| compound | functional | remark | bond strength as the dissociation enthalpy at T = 298 K [kJ/mol] | reaction Gibbs free energy at 298 K and 1 bar [kJ/mol] | reaction Gibbs free energy at 500 K and 1 bar [kJ/mol] | reaction Gibbs free energy at 700 K and 1 bar [kJ/mol] |
|---|---|---|---|---|---|---|
| the gas-phase reaction TaCl4(NiPr2) → TaCl4 + NiPr2 | ωB97M-V//PBE0-D3(BJ) | not checked against measurements | 297.2 | 237 | 196 | 156 |